| crystal | symmetry | system | method | remark | isotropic ⁹¹Zr hyperfine coupling a [MHz] |
|---|---|---|---|---|---|
| monoclinic ZrO2 | P21/c | complex of substitutional hafnium on the zirconium site and a native oxygen interstitial (Hf_Zr–O_i), charge -1, spin 1/2, about C1 symmetry, nucleus: Zr with 8 O at 2.06 to 2.37 Å, 2.35 Å from the atom with the most spin | r²SCAN on HSE06 geometries | this charge is never the stable one; the isotropic part is numerically unsure by about 3 MHz; the isotropic part lacks core polarization; in a test radical the isotropic part was over 25% off the all-electron value | 4.63 |
| ZrHfO4 | Pc | complex of substitutional aluminum on the hafnium site and substitutional lanthanum on the hafnium site (AlHf–LaHf), polar orthorhombic phase, Hf and Zr in alternate (001) planes, charge -1, spin 1/2, about C1 symmetry, nucleus: Zr with 7 O at 2.02 to 2.28 Å, 2.28 Å from the atom with the most spin | r²SCAN on HSE06 geometries | this charge is never the stable one; the isotropic part is numerically unsure by about 3 MHz; the isotropic part lacks core polarization; in a test radical the isotropic part was over 25% off the all-electron value | 5.60 |